DFT results

[B3LYP-D4/C-PCM] the third transition state in the aqueous cleavage of the Si-Sb bond of SiF3-SbH2 (a cluster model of antimony-doped silicon) by water, 3 further explicit waters, in pure water, associative path; at this point: 3 H transfers: Si–Sb distance to the leaving group = 4.355 Å, imaginary frequency magnitude = 1094 1/cm